Compound, Case, Functional, Interatomic separation r(Sb-Si) for the 4 Si atoms closest to Sb [Å], Sb–Si stretching force constant for the 4 nearest Si neighbors [eV/Å²]
β-silicon carbide, "Sb_C, q = +1", r2SCAN meta-GGA, 2.31, 17.7